Ti4PAsBiSb in P2/m, +1.5% equibiaxial strain in (001); r2SCAN meta-GGA; a: 6.581 Å; b-axis lattice constant: 3.744 Å; cell length c: 6.701 Å; mass per unit volume: 6.675 g/cm^3; average nearest-neighbor distance: 2.560 Å; minimum first-shell coordination distance d_min of P: 2.401 Å
Cs2CdS2 in Ibam, +0.8% biaxial strain in the (010) plane; r2SCAN meta-GGA; a: 7.489 Å; b-axis lattice constant: 13.95 Å; cell length c: 6.820 Å; mass per unit volume: 4.122 g/cm^3; average nearest-neighbor distance: 2.972 Å; minimum first-shell coordination distance d_min of Cs: 3.545 Å